r²SCAN+rVV10 predicts that CaFe2I6 (C2/m) (on the lattice of PbFe2I6) has a magnetic moment of 0.9 μB per atom.